Q: What does DFT (PBEsol) give for Hf4Mo (R-3m)?
A: The density of states within about 0.2 eV of the Fermi level is 0.876 states/eV per atom, the shear modulus (Hill average) is 50.40 GPa, the Young's modulus (Hill average) is 133.7 GPa, the elastic constant C11 is 198.4 GPa, the elastic constant C12 is 91.21 GPa and the elastic constant C13 is 84.52 GPa.

Task: estimate the SCAN result for hexagonal Mg4CuPdGe2 (P-6m2).
Answer: density of states within about 0.2 eV of the Fermi level 0.343 states/eV per atom

Task: estimate the r2SCAN meta-GGA result for Hg4SnS5 (R-3m).
Answer: density of states within about 0.2 eV of the Fermi level 0.225 states/eV per atom

Q: What does HSE06 hybrid DFT give for VRh3 (Pm-3m) (+1.6% biaxial strain in the (111) plane)?
A: The density of states within about 0.2 eV of the Fermi level is 0.377 states/eV per atom and the mean Fermi velocity is 7.204 10⁵ m/s.

Q: What does r²SCAN+SOC give for orthorhombic Rh2Cu3Pt3 (C222) (lattice parameters set to Rh2Ir3Pt3 values)?
A: The density of states within about 0.2 eV of the Fermi level is 1.204 states/eV per atom.

Task: estimate the DFT-LDA result for Ti3Mo (I4/mmm) (remark: doubtful: the average over energy may be far from the value at the Fermi level itself, and can even change the other way).
Answer: density of states within about 0.2 eV of the Fermi level 1.517 states/eV per atom

Task: estimate the DFT (PBEsol) result for FeB-type TiSi (Pnma) (+4.5% shear strain between [001] and [010]).
Answer: density of states within about 0.2 eV of the Fermi level 0.305 states/eV per atom, energy relative to the unstrained cell 9.068 meV/atom and shear stress 4.421 GPa

Task: estimate the MS-B86bl result for tetragonal MnIrCoAl (P4/nmm) (ε = +2.4% along [001], all other strain components zero).
Answer: density of states within about 0.2 eV of the Fermi level 0.628 states/eV per atom, spin polarisation near the Fermi level 66.91 % and largest spin moment on one atom 3.225 μB

Q: What does WC give for orthorhombic Ti5Cr (Cmmm) (+1.5% shear, axes [001] and [010])?
A: The density of states within about 0.2 eV of the Fermi level is 1.276 states/eV per atom.

Task: estimate the DFT (PBEsol) result for orthorhombic CrCo2 (Cmcm) ((001)-plane biaxial strain: +1%).
Answer: density of states within about 0.2 eV of the Fermi level 1.127 states/eV per atom, energy relative to the unstrained cell 3.817 meV/atom and mean in-plane stress, positive in tension 5.763 GPa

Task: estimate the WC result for tetragonal Ti2Fe (I4/mmm) ((110)-plane biaxial strain: +1%).
Answer: density of states within about 0.2 eV of the Fermi level 1.249 states/eV per atom and mean Fermi velocity 2.332 10⁵ m/s

Q: What does r2SCAN meta-GGA give for tetragonal Nb5Se4 (I4/m)?
A: The density of states within about 0.2 eV of the Fermi level is 0.515 states/eV per atom.

Task: estimate the GAM result for tetragonal NiRh3Co4 (P4mm) (uniaxial strain ε = -2.25% along [110]).
Answer: density of states within about 0.2 eV of the Fermi level 1.230 states/eV per atom, spin polarisation near the Fermi level -41.52 % and largest spin moment on one atom 1.912 μB

Task: estimate the r2SCAN meta-GGA result for orthorhombic YSn2 (Cmcm) ((001)-plane biaxial strain: -1.2%).
Answer: density of states within about 0.2 eV of the Fermi level 0.394 states/eV per atom, energy relative to the unstrained cell 2.749 meV/atom and mean in-plane stress, positive in tension -1.370 GPa

Task: estimate the r²SCAN+SOC result for hexagonal Hf3V3GeSi2 (P-62m).
Answer: density of states within about 0.2 eV of the Fermi level 0.730 states/eV per atom, largest spin moment on one atom 1.540 μB and largest orbital moment on one atom, in size 0.053 μB

Task: estimate the WC result for trigonal TaNbVN3 (P3m1) ((0001)-plane biaxial strain: +0.5%).
Answer: density of states within about 0.2 eV of the Fermi level 0.138 states/eV per atom, energy relative to the unstrained cell 1.080 meV/atom and mean in-plane stress, positive in tension 3.733 GPa